Computed values

TaMo2 (No. 63) was studied in EAM (force field), where its wavenumber of the lowest-lying optical phonon at the Brillouin zone centre (negative if imaginary) equals 101.2 cm-1.